First-principles data

Formula	Space group	Method	Calculated minimum vertical gap between the valence and conduction bands [eV]
triclinic thallium(I) tungstate	P1̄	hybrid DFT (HSE06)	4.09